## aqueous conversion of [Ti(C6H7O7)(OH)(H2O)3]²⁺ (distorted octahedral, singlet, ligand bound by 1 alcohol O and 1 carboxyl O, protonated at carboxyl O ×3) to [Ti(C6H7O7)(OH)(H2O)4]²⁺ (octahedral, singlet, ligand bound by 1 alcohol O, protonated at carboxyl O ×3), balanced by liquid water; ligand, in any protonation state: citrate
PBE0-D3(BJ)/SMD//B3LYP-D4 with no outer waters results
remark: not checked against measurements
standard Gibbs energy change at 25 °C: 31.6 kJ mol⁻¹

## rutile-type TiO2 with 2 substitutional Y on the Ti sublattice and 1 vacancy on the O sublattice per 8-formula-unit cell, most stable structure found, P1 symmetry, monodomain (101) film epitaxially constrained to RuO2, axes referred to ideal rutile, evaluated at fixed strain and 0 K
r²SCAN+rVV10 with PBEsol's Born charges and ε∞ results
remark: this method missed its lab check; the rutile cell is partly reconstructed; the cell is polar, so this may be a frozen ferroelectric's response; undoped rutile TiO2 comes out much too soft
mean static relative permittivity: 39.1
static out-of-plane permittivity: 45.0
static relative permittivity along the a axis: 31.7
static permittivity εb: 29.9
static dielectric constant along c: 55.6

## the gas-phase reaction WOBr → WBr + O
a collision-limit estimate on r²SCAN-D4//PBE0-D3(BJ) with Lindemann falloff results
remark: not checked against measurements
log10 of the upper limit to the rate constant in s⁻¹ at 300 °C in 100 Pa of N2: -56.0

## TiCpCl3 adsorbed on N/Ti-terminated TiN(100)
detailed balance with unit sticking on RPBE//rev-vdW-DF2 results
remark: the same calculation in rev-vdW-DF2 missed its lab check on binding energies
base-10 logarithm of the desorption rate constant in s⁻¹ at 200 °C: 9.3
base-10 logarithm of the desorption rate constant in s⁻¹ at 300 °C: 10.6
base-10 logarithm of the desorption rate constant in s⁻¹ at 400 °C: 11.5